1. In5S4 (Pa-3): r²SCAN+rVV10 me* (DOS) 9.8 mₑ, effective DOS Nc (T = 300 K) 7.7e+20 per cm³, E_CB2 − E_CB1 0.00 eV, effective mass (holes) 2.9 mₑ, mh* (DOS) 5.3 mₑ, Nv at 300 K 3.1e+20 per cm³